| crystal | case | functional | remark | result |
|---|---|---|---|---|
| amorphous InGaZnO4 with a low mass density of 5.24 g cm⁻³ | Ga atom (bonded to 4 O; 3.35 Å from the defect) at interstitial H (charge +1; as a hydroxyl; nearest metals In at 2.4 Å, In at 2.6 Å, Ga at 2.9 Å, Ga at 3.0 Å and Zn at 3.2 Å) | LAK on r²SCAN geometries | such values missed their lab check; a learned potential made the glass | ⁷¹Ga NMR quadrupolar coupling parameter C_Q 13.7 MHz |
| F-terminated Si(100)-(2×1) (one F per dimer atom) | etch step (*Si)2(*SiF)SiF + MeOH(g) → (*Si)2(*SiF)Si(OCH3) + HF(g) (MeOH replacing F), 1.18 nm² surface cell | transition-state theory on HSE06-D3(BJ)//r²SCAN+rVV10 | r2SCAN+rVV10 missed its lab check on barriers | decadic logarithm of the barrier-crossing frequency per vacant site in s⁻¹ from the gas at 1 Torr and 25 °C -5.2; decadic logarithm of the barrier-crossing frequency per vacant site in s⁻¹ from the gas at 1 Torr and 250 °C -2.3; decadic logarithm of the barrier-crossing frequency per vacant site in s⁻¹ from the gas at 1 Torr and 600 °C -0.7; log10 of the rate constant in s⁻¹ for reaction from the adsorbed state at 25 °C -1.2; log10 of the rate constant in s⁻¹ for reaction from the adsorbed state at 250 °C 4.6; log10 of the rate constant in s⁻¹ for reaction from the adsorbed state at 600 °C 7.6 |
| Co (0001), bare | reaction MoO2Cl2 → MoO2Cl* + Cl* at a full inhibitor layer of aniline (bound by aniline → C6H6N* + ½ H2; 2.0 per nm²), at a gas pressure of 10 Pa, in a 1.47 nm² simulation cell | transition-state theory on r²SCAN+rVV10 | not checked against measurements; a higher saddle may lie on the way; from a constrained structure, not a true saddle; the inhibitors move aside, over an unknown barrier; the product can fall back, so it assumes a further step that takes 1 s; with estimated vibrations | log10(net TOF / s⁻¹) at 250 °C, without competing reactions 4.2; log10(net TOF / s⁻¹) at 400 °C, without competing reactions 4.2; log10(net TOF / s⁻¹) at 550 °C, without competing reactions 3.5 |
| zinc-blende aluminum phosphide | interstitial silicon atom, in the q = +2 charge state | HSE06 (partly with r²SCAN force constants) + T-matrix | not checked against measurements; the defect's scattering is probably a little low; a weak resonance can come from the cell's size; rough, as an atom is too loosely held to be harmonic | resonant frequency of phonon–defect scattering 1.3 THz |
| ion-pair production in the gas phase (e + FNO → NF⁺ + O⁻ + e) | - | B2GP-PLYP-D3(BJ)//ωB97X-D3(BJ) | not checked against measurements | reaction threshold energy from thermochemistry at 0 K 16.54 eV |
| amorphous In-Ga-Zn oxide (In:Ga:Zn = 1:3:6) | H atom (neighbours Zn at 1.68 Å (which has 3 O), Ga at 1.90 Å (4 O), Zn at 2.22 Å (4 O); nearest O at 2.42 and 2.46 Å) at an O vacancy holding one H (charge -1; as H on metal; the missing O was bonded to 2 Ga and 2 Zn; nearest metals Ga at 1.3 Å, Zn at 1.8 Å, Zn at 2.0 Å, Zn at 3.1 Å and Ga at 3.6 Å) | HSE06 on r²SCAN geometries | such values missed their lab check, which had only other elements; a learned potential made the glass; metals trap two of the electrons, and in HSE06 such forms are almost never as stable as charge +1; includes a lasting rearrangement of the glass | C_Q(²H) 0.043 MHz; electric field gradient asymmetry parameter 0.32 |
| bare C54-TiSi2(001) | reaction Ru(chd)(CO)3 → C9H7O3Ru* + H* (by C-H scission; Ru(chd)(CO)3 = tricarbonyl(1,3-cyclohexadiene)ruthenium), 1.57 nm² cell, gas at 10 Pa | transition-state theory on r²SCAN+rVV10 | this method missed its lab check on sticking probabilities; the slab has a lower form; with estimated vibrations | log10 of the reactive sticking probability at 250 °C 0.0 |
| encounter complex in the gas-phase protolytic reaction of MoO2I2 with N2H4 yielding MoO2(NH2NH)I and HI | 2S+1 = 1 | ωB97X-D3(BJ) | - | Mo–I distance (bond broken in the reaction) 2.69 Å; Mayer bond order of the Mo–I bond broken in the reaction 0.98; H–N distance (bond broken in the reaction) 1.02 Å; Mayer bond order of the H–N bond broken in the reaction 0.95; d(Mo–N) for the bond formed by the reaction 2.28 Å; MBO(Mo–N) for the bond formed during the reaction 0.48 |